Calculated properties

compound & symmetry & system & experiment & method & remark & result \\
\hline
Mg$_{2}$TaPd$_{9}$ & P4/mmm & neutral hydrogen in an interstitial position, vs. pure elements, 24 atoms/cell & - & HSE06 & doubtful: it includes the strain energy of another functional's geometry & defect formation energy -0.7 eV \\
Ba$_{3}$Pt$_{7}$Ga$_{2}$ & C2/m & - & - & PBEsol & doubtful: it relaxed to a cell whose proportions differ from the given one's by over 8% & softest optical mode frequency at q = 0 (negative if unstable) 58.85 cm^-1 \\
AgSn(100) surface & I4/m & 10.6 Å thick film & - & PBEsol & - & surface energy 0.7 J m-2 \\
Na2CaBr4 & C2/m & - & - & PET-OMat-S (machine-learned potential) & - & Voigt–Reuss–Hill shear modulus 5.84 GPa; aggregate Young's modulus Y (VRH) 15.52 GPa; ω$_{max}$(Γ) of the simulation cell 212.6 cm^-1; Poisson's ratio ν$_{H}$ in the Hill approximation 0.330; longitudinal wave speed c$_{L}$ in a polycrystal 2.752 km s⁻¹; speed of sound (shear waves, polycrystal) 1.386 km s⁻¹ \\
Y8CTe3S3 & R-3m & neutral Te vacancy, 30-atom cell, from the pure elements & - & r2SCAN+SOC & doubtful: it includes the strain energy of another functional's geometry & defect formation energy 3.7 eV \\
VW & Pm$\bar{3}$m & vanadium-site zirconium, substitution level 1/16 & - & HSE06 & - & DOS near E$_{F}$ (about ±0.4 eV) 0.759 states/eV per atom \\
Sc2Pd2Ag & P4/mbm & (100) surface, 7.3 Å film & - & r2SCAN+SOC & - & work function 3.3 eV \\
ScZrP$_{2}$(110) surface & P4/mmm & 10.5 Å thick film & - & HSE06 & - & calculated band-gap energy 0.0 eV \\
ordered Cd$_{0.6}$Zn$_{0.4}$S(100) surface & C2 & 4.5 Å thick film & - & HISS & - & valence band maximum below the vacuum level 7.2 eV \\
TiTaW$_{2}$ & P$\bar{3}$m1 & neutral tungsten-site vacancy (next to 4 Ta, 3 Ti and 1 W), 36-atom host supercell & - & r2SCAN+SOC & - & DOS near E$_{F}$ (about ±0.4 eV) 1.024 states/eV per atom \\
ordered Sc$_{0.75}$Ga$_{0.25}$N & C2/m & gallium-site germanium, substitution level 1/4 & - & HSE06 & - & energy of substitution 1.8 eV \\
V$_{3}$C(100) surface & Pmmn & 10.4 Å thick film & - & PBEsol & - & work function 4.7 eV \\
CuRh5Sc2B2 & P4/mbm, no. 127 & neutral Cu on the Rh site (4-fold site), 40-atom supercell, elemental reference states & - & SCAN+rVV10 & doubtful: it includes the strain energy of another functional's geometry & defect formation energy 1.2 eV \\
SnHgSe$_{2}$ & R3m & neutral tin on the mercury site, vs. pure elements, 28 atoms/cell & - & LDA & doubtful: it includes the strain energy of another functional's geometry & defect formation energy -1.3 eV \\
Pt$_{3}$Ag$_{5}$ & Cmmm & - & - & r²SCAN & - & a 7.965 angstrom; length of lattice vector b 8.275 angstrom; lattice constant c 3.979 angstrom; crystallographic density D$_{x}$ 14.24 g/cm3; mean nearest-neighbour (NN) spacing 2.800 angstrom; average distance from Pt to its 12 nearest neighbors 2.850 angstrom \\
JBW zeolite SiO$_{2}$ & - & - & SiO2 (quartz, P3121): band gap 9.0 eV (approximate) & DD-RSH-CAM & - & calculated maximum gap around the Fermi energy 11.10 eV; calculated E$_{LUMO}$ − E$_{HOMO}$ 11.10 eV \\
Hf2TiO6 & P42/mnm & (001) surface, 14.0 Å film & - & r2SCAN+D3(BJ) & - & surface energy 2.4 J m-2 \\
BaSrCuSi2O7 & P21 & - & - & LDA & - & largest single-site spin moment (m$_{max}$) 0.571 μB \\
YCu$_{2}$BiO$_{2}$Se$_{2}$ & P4mm & yttrium-site zirconium, substitution level 1/4 & - & MS0 & doubtful: the moment doesn't fit the electron count, so bands are partly filled on this k-mesh & total spin moment per cell 0.771 μB; largest single-site spin moment (m$_{max}$) 0.407 μB \\
KTaO$_{3}$ & Pm$\bar{3}$m & tantalum-site arsenic, 12.5% As-doped & undoped KTaO3 (perovskite, Pm-3m): band gap 3.5 eV (approximate) & r²SCAN & - & calculated maximum gap around the Fermi energy 2.040 eV; calculated E$_{LUMO}$ − E$_{HOMO}$ 2.040 eV \\
NpOI & P4/nmm & sheet, 2 layers & - & r2SCAN+D3(BJ) & - & magnetic moment 1.3 μ_B/atom \\
CoAsS & P2$_{1}$3 & - & CoAsS (cobaltite, Pca21): band gap 0.5 eV & DSH & - & calculated band-gap energy 2.0 eV \\
Ta$_{4}$CoP & P4/mcc & neutral hydrogen in an interstitial position, vs. pure elements, 24 atoms/cell & - & BEEF-vdW & doubtful: it includes the strain energy of another functional's geometry & defect formation energy 0.3 eV \\
Ti4Co7Ge6 & Im-3m & Sn substituting for Ge, 1 in 12 & - & vdW-DF2 & doubtful: it includes the strain energy of another functional's geometry & energy of substitution 1.0 eV \\
inverse perovskite Sr$_{3}$GeO(001) surface & Pnma & 7.1 Å thick film & - & r²SCAN & - & EA 1.8 eV \\
FeBi$_{2}$SnO$_{6}$(010) surface & P2$_{1}$/c & 6.0 Å thick film & - & HSE06 & - & mean nearest-neighbour (NN) spacing 2.033 angstrom; slab thickness d between the centres of the outermost atoms 4.976 angstrom; minimum distance between any two atoms 1.966 angstrom \\
Cs3Rb2CuSb2 & R-3m & - & - & PET-OMat-S (machine-learned potential) & - & ΔE$_{f}$ -0.4 eV atom⁻¹ \\
Ba2AgZn3 & Fmmm & Cd substituting for Ag, 1 in 4 & - & r²SCAN & - & DOS near E$_{F}$ (about ±0.4 eV) 0.710 states/eV per atom \\
PdZrAs2 & - & (100) film, about 8 Å thick (on the ordered crystal's own axes) & - & MGGAC & - & DOS near E$_{F}$ (about ±0.2 eV) 0.600 states/eV per atom \\
Pd$_{4}$Au$_{3}$Sn(100) surface & I4/mmm & 6.3 Å thick film & - & r2SCAN+D3(BJ) & doubtful: it includes the strain energy of another functional's geometry & surface energy 1.6 J m-2 \\
Y$_{2}$PTe & R3m & - & - & r2SCAN+SOC & - & DOS near E$_{F}$ (about ±0.4 eV) 0.419 states/eV per atom \\
SrSiF & C2/m & - & - & r²SCAN & - & mean atomic volume 20 A^3/atom \\